high-temperature clinoenstatite (magnesium metasilicate) (space group C2/c) by DFT-r2SCAN => density 3.10 g/cm³, energy above competing phases 7 meV/atom, cohesive energy 6.04 eV/atom; vs experimental value: MgSiO3 (enstatite, Pbca): density 3.19 g/cm³ (initial density before shock)
Ge2MnNi3 (space group P63/mmc) by DFT-r2SCAN => bulk modulus 150 GPa
GaMn5 (space group Cmmm) by r²SCAN+DMFT at 600 K with a fixed double counting => resistivity's change with a tenth of the assumed scattering rate 1 %, paramagnet's power factor at 600 K by DMFT 0.0 μW/(cm K²), paramagnet's electronic thermal conductivity at 600 K by DMFT 8.7 W/(m K)
Cs2Te3 (space group Cmc21) by phonons at Γ and the response to a field (r²SCAN+rVV10) => static permittivity, as AMSET was given it 10.4, polar phonon's effective energy 12 meV
Gd(OH)3 (space group P63/m) by DFT-r2SCAN => density 5.51 g/cm³, energy above competing phases -28 meV/atom, cohesive energy 4.86 eV/atom; vs experimental value: density 5.56 g/cm³
half-Heusler AlLiSi (110) surface by DFT-r2SCAN => work function 3.89 eV
Al2Mg2S2Se3 (space group P-3m1) by PBEsol, with HSE06's band energies => acoustic phonons' share of the holes' resistance, to the nearest 5% 5 %, momentum relaxation time of holes 10 fs, hole mobility along c, where the crystal is tetragonal, trigonal or hexagonal 0.0 cm²/(V s), hole mobility from full matrix elements, along the best axis 37 cm²/(V s), size of the Seebeck coefficient with 10¹⁸ holes per cm³, by that model 420 μV/K, holes' density-of-states mass on HSE06's bands 1.07 mₑ
SbS2 (space group C2/m) by AMSET without the carriers' screening of phonons (r²SCAN's bands fitted to HSE06's, with spin-orbit coupling) => share of polar phonons in the pure crystal's scattering of holes at 600 K 97 %, ratio of the best axis's peak power factor with holes at 600 K by AMSET to the worst axis's at that doping 10.5, peak power factor with holes at 600 K by AMSET along the best axis 17.1 μW/(cm K²), conductivity with 10¹⁹ holes per cm³ at 600 K by AMSET 22 S/cm, mobility with 10¹⁹ holes per cm³ at 600 K by AMSET 14 cm²/(V s)